Q: What does r2SCAN give for Mg4Rh (Pbam, No. 55)?
A: The nearest neighbours (Mg–Rh) is 2.64 Å.

Task: estimate the r2SCAN+U result for Ba2PuTiO6 (Fm-3m, No. 225).
Answer: nearest neighbours (Ti–O) 1.98 Å, nearest neighbours (Pu–O) 2.22 Å and nearest neighbours (Ba–O) 2.97 Å

Q: What does r2SCAN+rVV10 give for C8H9F8N4NiP (C2/c, No. 15)?
A: The nearest neighbours (C–H) is 1.08 Å, the nearest neighbours (H–F) is 1.13 Å, the nearest neighbours (C–N) is 1.33 Å, the nearest neighbours (P–F) is 1.61 Å and the nearest neighbours (Ni–F) is 2.04 Å.

Q: What does r2SCAN+rVV10 give for Au(H5O2)(NO3)4·H2O (C2/c, No. 15)?
A: The nearest neighbours (H–O) is 0.97 Å, the nearest neighbours (N–O) is 1.21 Å and the nearest neighbours (Au–O) is 2.01 Å.

Task: estimate the r2SCAN result for LaFeBC (P4/nmm, No. 129).
Answer: nearest neighbours (B–C) 1.48 Å, nearest neighbours (Fe–B) 2.28 Å and nearest neighbours (La–C) 2.68 Å

Q: What does r2SCAN give for Hf4CO (P21/c, No. 14)?
A: The nearest neighbours (Hf–C) is 2.24 Å and the nearest neighbours (Hf–O) is 2.25 Å.

Q: What does r2SCAN+U+rVV10 give for CsCu2CoBr8 (P-1, No. 2)?
A: The nearest neighbours (Cu–Br) is 2.30 Å, the nearest neighbours (Co–Br) is 2.54 Å and the nearest neighbours (Cs–Br) is 3.60 Å.

Task: estimate the r2SCAN result for RbPbAsO4 (P21/m).
Answer: nearest neighbours (As–O) 1.68 Å, nearest neighbours (Pb–O) 2.31 Å and nearest neighbours (Rb–O) 2.84 Å

Task: estimate the r2SCAN result for CeZnSbO (P4/nmm, No. 129).
Answer: nearest neighbours (Ce–O) 2.38 Å and nearest neighbours (Zn–Sb) 2.71 Å

Q: What does r2SCAN give for MnNiZn (Imm2)?
A: The nearest neighbours (Mn–Ni) is 2.52 Å and the nearest neighbours (Ni–Zn) is 2.53 Å.

Q: What does r2SCAN give for PdGaAl2 (P21/m)?
A: The nearest neighbours (Pd–Al) is 2.58 Å and the nearest neighbours (Pd–Ga) is 2.61 Å.

Task: estimate the r2SCAN result for CeMgSn (Pnma).
Answer: nearest neighbours (Mg–Sn) 2.91 Å and nearest neighbours (Ce–Sn) 3.33 Å